{"compound": "Cs2NaHgF6", "space_group": "Fm-3m, cubic", "system": "at 4 GPa", "method": "vdW-DF-C09", "remark": "without LO-TO splitting", "highest zone-center phonon [cm⁻¹]": 486}